cassiterite (SnO₂), v_O–Zn_Sn center, ground-state configuration in each charge state; HSEsol (remark: not checked against measurements); relaxation volume (charge 0): 0.5 Å³; slope of the formation energy with tensile biaxial strain in the (001) plane (charge 0): -12 meV/%; slope of the formation energy with tensile strain under uniaxial stress along [100] (charge 0): -2 meV/%